Simulation summary

Task: estimate the TASK result for GaSSe₂TeYZn (P1) (on the lattice of ZnInGaSe2STe).
Answer: calculated direct band gap 2.892 eV

Task: estimate the vdW-DF2 result for NaCaScF6 (P3).
Answer: calculated direct band gap 5.936 eV